First-principles data

With RPBE on r²SCAN geometries, we obtain for Pd_{N} in hafnium nitride (space group Fm-3m) (remark: not checked against measurements) a defect formation energy of dissolved Pd, chemical potentials set by bulk Pd and N2 of 5.62 eV.

Calculations on a surface Ge atom (bonded to 3 Ge, and to Cl of the adsorbate; 1.7 Å below the adsorbate-free surface's top heavy atom) beside reacted HfCl4 (split into Cl3HHfO (with OH from the slab, on O) and Cl (on Ge)) on Ge(100)-(2×1), with one OH and one H on each dimer, and every OH on the same side of the row (coverage 0.78 per nm²) with r²SCAN ΔSCF on r²SCAN+rVV10 geometries (remark: its lab check passed, but had no case like this; a 3p hole stands in for the 3d one; other products may be lower) yield a Ge 3d5/2 binding energy (referenced to the vacuum level of the adsorbate-free surface, calibrated to one measured line) of 34.49 eV, a ΔEB(Ge 3d5/2) relative to the substrate line of 0.65 eV, an initial-state term of ΔEB(Ge 3d5/2) relative to the substrate line of 0.46 eV and a final-state relaxation term in BE(Ge 3d5/2) − BE(substrate Ge 3d5/2) of 0.19 eV.